Calculated properties

The (010) surface of Cu2AsSe2S (Cmc21) (11.0 Å film) was studied in r²SCAN+rVV10 (remark: doubtful: it includes the strain energy of another functional's geometry), where its surface energy γ equals 0.23 J/m2.
Within SOGGA, the (100) surface of BaCaGe (Pnma) (4.2 Å film) (remark: doubtful: it includes the strain energy of another functional's geometry) is found to have a surface energy γ of 0.59 J/m2.
The (100) surface of MgGaAs (C2) (7.4 Å film) was studied in HSE, where its surface energy γ equals 0.48 J/m2.
The (11-20) facet of Zr2NiAsP (P63/mmc, #194) (slab thickness = 5.7 Å) was studied in r²SCAN, where its surface energy γ equals 1.87 J/m2.
The (1 0 0) facet of Cs2TiBr5I (I4mm, #107) (slab thickness = 7.7 Å) was studied in LDA (remark: doubtful: it includes the strain energy of another functional's geometry), where its surface energy γ equals 0.13 J/m2.
The (1 0 0) facet of YIrZn (Cmcm, #63) (slab thickness = 6.2 Å) was studied in HSE (remark: doubtful: it includes the strain energy of another functional's geometry), where its surface energy γ equals 1.43 J/m2.
The (10-11) facet of CoNi (R-3m, #166) (slab thickness = 8.5 Å) was studied in N12 (remark: doubtful: it includes the strain energy of another functional's geometry), where its surface energy γ equals 2.53 J/m2.
Within HSE, the (10-10) facet of Ti2Cu3Al (P63/mmc, #194) (slab thickness = 8.5 Å) (remark: doubtful: it includes the strain energy of another functional's geometry) is found to have a surface energy γ of 1.83 J/m2.